Computed values

- K2PbI4 (space group C2/m): GW (G₀W₀@HSE06) computed band gap 4.07 eV
- Zr<sub>2</sub>TiCu (space group No. 123): HISS density of states within about 0.2 eV of the Fermi level 0.495 states/eV per atom, mean Fermi velocity 3.395 10⁵ m/s